DFT results

Substitutional Zn on the Sn site (site 1 of 3) in Sr2MgGa3Sn4 (C222) (1 of 12 replaced) was studied in r2SCAN meta-GGA, where its substitution energy equals -0.3 eV.